Simulation summary

crystal	space group	system	expt.	theory	remark	result
hexagonal-diamond Ge	-	(0001) surface, slab thickness 16.7 Å, H-passivated	-	rSCAN	doubtful: the gap is so narrow that the bands may be crossed or inverted	calculated electronic band gap 0.1 eV
WSTe	P63mc	-	-	PET-MAD-S 1.6+D3(BJ) (machine-learned potential)	-	volume 21 A^3/atom
Sb3GaSe3STe2	Cm	-	-	r²SCAN+D3(BJ)	-	average distance d_avg from Se to the 3 nearest atoms 2.794 angstrom; average distance d_avg from S to the 3 nearest atoms 2.646 angstrom
Zr2Nb3CN4	No. 71	-	-	PBE	-	enthalpy of formation -1.2 eV/atom
Al7Te10	No. 155	Zn at the Al position (Zn_Al) (site 3 of 3), 1 of 14 replaced	-	r²SCAN	-	calculated widest gap in the density of states around EF 1.887 eV; calculated E_LUMO − E_HOMO 0.000 eV
CsPbBr3	No. 62	(010) surface, slab thickness = 9.0 Å	-	LDA	-	EA 3.0 eV
ordered Ga0.75Al0.25N	No. 156	neutral Al on the Ga site (Al_Ga) (site 3 of 3), 32-atom supercell	Ga0.75Al0.25N (alloy, amorphous): optical gap 4.1 eV (film, from transmission cutoff near 300 nm, UV-visible transmission)	SCAN	-	calculated widest gap in the density of states around EF 3.198 eV; calculated E_LUMO − E_HOMO 3.198 eV
CuAu-ordered In0.5Ga0.5Sb	-	neutral Sb on the Ga site (Sb_Ga), 32-atom supercell	-	PBEsol	-	calculated E_LUMO − E_HOMO 0.000 eV